NiAs-type titanium arsenide(11-20) (P63/mmc), 7.2 Å thick by PET-OMat-S (machine-learned potential) -> γ_surf 1.23 J m-2